* initially bare monoclinic HfO2(-111), after replacing 0.8 O per nm² by 2 Cl each, reaction O(surface) + Cl2(g) → 2 Cl(surface) + 1/2 O2(g), 1.31 nm² cell: rev-vdW-DF2//r2SCAN+rVV10 (remark: not checked against measurements) mean reaction energy between zero coverage and this coverage -1.38 eV